Computed values

According to GGA-PBE, β-magnesium hydride [Pa3̄] has an E − E_rutile of 25.41 meV atom⁻¹.